First-principles data

[r2SCAN] Au1 Cd4 [P-3m1, trigonal]: computed band gap = 0.00 eV
[DD-r2SCANH with spin-orbit coupling] Ba3 O2 Si1 [Pm, monoclinic]: smallest vertical gap relative to the band gap Eg, both from DD-r2SCANH = 0.02 eV
[r2SCAN+D4] SbCNCl6 [Cmc21]: volume per atom = 28.4 Å3/atom
[r2SCAN+rVV10] Ca4Bi2O [I4/mmm]: ρ = 5.40 g/cm³, formation energy with respect to competing phases = -65 meV atom⁻¹, cohesive energy (E_coh) = 4.16 eV/atom